Computed values

Formula & Symmetry & Case & Functional & Result \\
\hline
SrY3Au4Al4 & Pm & - & DFT-PBEsol & electronic DOS in a window of about ±0.4 eV centered on the Fermi energy 0.565 states/eV per atom; energy relative to the composition-weighted average of SrAuAl and YAuAl in their Pnma forms 23.46 meV per atom \\
Co$_{3}$Ru$_{7}$ & P$\bar{6}$m2 & $\mathrm{Mn_{Co}}$ defect (site 1 of 2), 11.1% Mn doping & DFT-r2SCAN & electronic DOS in a window of about ±0.4 eV centered on the Fermi energy 0.867 states/eV per atom; DOS spin polarization near E$_{F}$ -10.71 %; net spin magnetization integrated over the cell 14.98 μ_B; maximum atom-resolved spin moment 3.388 μ_B \\